DFT results

Within RPBE//r²SCAN+rVV10, the reaction C2H5O* → C2H5* + O* at a full inhibitor layer of ethanol (bound by EtOH → C2H5O* + ½ H2; 6.7 per nm²) on bare (100) face of TiN (1.78 nm² cell) (remark: r2SCAN+rVV10 missed its lab check on layers' densities and losses) is found to have an activation energy barrier of 2.03 eV.